Computed values

Q: What does DLPNO-CCSD(T)/CBS//B3LYP-D4 plus ωB97M-V/SMD solvation give for the aqueous-phase attack of the OH⁻ ion that cleaves the Si–N bond of Si(NH2)2(OH)-NHSiH3 (a cluster representing silicon nitride) (no further explicit waters, etchant at 1 mol/L, associative path) (remark: this method missed its lab check; the change with temperature is unreliable; with so few waters the separated reactants lie too high, so the etchant seems too reactive; ωB97M-V's Si-N barriers are far below those from measured etch rates)?
A: The log10 k (Eyring, per bond, k in s⁻¹, 80 °C, 1 M etchant) is 2.0.

Q: What does LC-ωPBE-D3(BJ)/SMD//B3LYP-D4 give for Si–Si bond rupture in aqueous medium with F⁻ as the etching species (silicon represented by the cluster SiH2(OH)–SiH3) (3 additional explicit water molecules, 1 M etchant, associative mechanism) (remark: this method missed its lab check; the change with temperature is unreliable)?
A: The log10 k (Eyring, per bond, k in s⁻¹, 80 °C, 1 M etchant) is 1.0.